Computed values

r2SCAN run on In5Cl9 (space group R-3c), at 6 GPa finished: hole mass (harmonic mean over directions) = 1.503 m_e
PBEsol run on RuW7 (space group Im-3m), uniaxial strain ε = -1.6% along [111] finished: density of states within about 0.2 eV of the Fermi level = 0.689 states/eV per atom, energy relative to the unstrained cell = 4.980 meV/atom, uniaxial stress, positive in tension = -6.814 GPa